Computed values

1. hexagonal LiSrP (space group P6_3/mmc), (11-20) surface plane, 8.7 Å thick film: PET-MAD-S 1.6 (machine-learned potential) surface energy 0.94 J/m²
2. orthorhombic CuSbS (space group Pnma): SevenNet-0 (machine-learned potential) B0 51 GPa
3. hexagonal YCuSi (space group P6_3/mmc), Sc-for-Y substitution, 1 out of 8: GGA-PBEsol density of states within about 0.4 eV of the Fermi energy 0.452 states/eV per atom
4. HfAuN, (010) slab, slab thickness of about 10 Å, surface indexed in the ordered cell: r²SCAN density of states within about 0.2 eV of the Fermi energy 0.265 states/eV per atom
5. orthorhombic YWN3 (space group Pmc2_1), (010) surface plane, 5.9 Å thick film: r²SCAN valence band maximum below the vacuum level 5.49 eV
6. monoclinic MnPd2Al4 (space group C2/m): LAK density of states within about 0.4 eV of the Fermi energy 0.309 states/eV per atom, spin polarization ratio near the Fermi energy 3.29 %, maximum local spin moment 3.735 Bohr magnetons
7. TiFe2Ga (space group Fm-3m), (110) surface, 8.1 Å film: PBEsol+SOC (remark: doubtful) maximum absolute m_orb over all atomic sites 0.072 Bohr magnetons
8. monoclinic PtNiZn3 (space group C2/c), (010) surface plane, 13.6 Å thick film: HSE computed electronic band gap 0.00 eV
9. monoclinic AuO (space group C2/c), neutral Au vacancy defect (next to 2 O), 32-atom host supercell: r²SCAN density of states within about 0.4 eV of the Fermi energy 0.166 states/eV per atom
10. tetragonal Mn4FeNi5 (space group P4/mmm): r²SCAN formation energy from the elements -0.23 eV/atom
11. tetragonal Zr6Ru2LiZn3 (space group I4mm): GGA-PBEsol polycrystalline longitudinal sound velocity 5.065 km/s, transverse sound velocity vt of the polycrystalline aggregate 2.599 km/s, Debye temperature (elastic) 333.9 K
12. Pt7Ag4 (space group C2/m), (001) surface, 13.4 Å film: SG4 work function φ 5.37 eV
13. orthorhombic Mg3Y2CuAu (space group Amm2): PET-OMat-S (machine-learned potential) mean atomic volume 23.4 Å3/atom
14. tetragonal La2NBi (space group P4/nmm), (100) surface plane, 7.2 Å thick film: r²SCAN density of states within about 0.2 eV of the Fermi energy 0.275 states/eV per atom
15. trigonal Ir2Rh (space group P-3m1), (10-11) surface plane, 11.0 Å thick film: HISS density of states within about 0.2 eV of the Fermi energy 0.816 states/eV per atom
16. Fe15Si (space group Pm-3m), neutral Si-on-Fe antisite (site 1 of 4), 32-atom cell: PBEsol+DMFT long-time d-shell moment in the paramagnet (maximum over sites) 2.192 Bohr magnetons, maximum equal-time d-shell moment 2.533 Bohr magnetons
17. hexagonal BaPtTe (space group P6_3/mmc), (11-20) surface plane, 6.9 Å thick film: HSE12 computed direct gap Eg,dir 1.303 eV
18. cubic MoAl12 (space group Im-3), Be-for-Al substitution, 1 out of 48: GGA-PBEsol (remark: doubtful) density of states within about 0.4 eV of the Fermi energy 0.346 states/eV per atom
19. monoclinic Bi4AlGa3O12 (space group P2): GGA-PBEsol formation energy from the elements -1.76 eV/atom
20. monoclinic AgBi2S3Cl (space group P2_1/m): HSE06@PBE computed electronic band gap 1.38 eV
21. monoclinic In2ZrF6 (space group C2/m), Br-for-F substitution (site 1 of 2), 1 out of 18: HISS computed width of the largest electronic gap close to EF 3.885 eV, computed E_gap (HOMO-LUMO) 3.885 eV
22. trigonal CdI2 (space group P-3m1), Cl-for-I substitution (site 2 of 5), 1 out of 30: r2SCAN+D3(BJ) substitution energy E_sub -0.56 eV
23. InCrO3 (space group R-3): GGA-PBEsol Debye temperature (elastic) 517.9 K
24. Rh (space group Fm-3m), Ni substituting for Rh, 1 in 27: r²SCAN density of states within about 0.4 eV of the Fermi energy 1.412 states/eV per atom